crystal; symmetry; system; functional; remark; net spin on all the Hf atoms [electrons]; net spin on all the Mg atoms [electrons]; net spin on all the O atoms [electrons]
monoclinic HfO2; P2_1/c, No. 14; Mg substitutional on Hf paired with a vacancy on the O sublattice, charge state +1, total spin 1/2, O site with CN = 3 (avg. O–Hf 2.08 Å), point group ≈ C1; r2SCAN on HSE06 geometries; this charge is never the stable one; -0.03; 0.00; 1.03